Simulation summary

gold (Au) (space group Fm-3m, no. 225), ε_biax = +3% in the (111) plane, all other strains zero
functional: LDA
near-Fermi-level density of states (DOS, window half-width ≈ 0.2 eV): 0.291 states/eV per atom
⟨vF⟩: 13.24 10⁵ m/s
Drude ħω_p (rms average over x, y and z): 8.754 eV
in-plane Drude plasma frequency: 8.723 eV
intraband plasma energy for polarisation parallel to the c axis: 8.815 eV
directionally averaged resistivity–mean free path product: 8.601 10⁻¹⁶ Ω m²
experiment: unstrained Au (Fm-3m): plasma energy = 8.6 eV (Drude model), plasma energy = 9 eV (Drude, interband term separate), plasma energy = 9.03 eV